HgCuO2 (P41212, tetragonal); r2SCAN+U; volumetric mass density 8.72 g/cc